formula  case  method  remark  onset of the O K-edge absorption (where the cross-section reaches 0.25 Mb) [eV]  centroid of the O K-edge absorption (over 528 to 548 eV) [eV]  peak energy of the O K-edge absorption (1st of 2 peaks) [eV]  peak energy of the O K-edge absorption (2nd of 2 peaks) [eV]
a-InGaZnO₄ (low density, 5.53 g/cc)  O atom (neighbours Ga at 1.76 Å (which has 4 O), Ga at 1.79 Å (4 O)), defect-free, quenched sample 5, 1 eV broadening, energy scale calibrated to ZnO's measured peak  r²SCAN with half a core hole  such values missed their lab check; a learned potential made the glass  531.83  538.81  534.8  536.6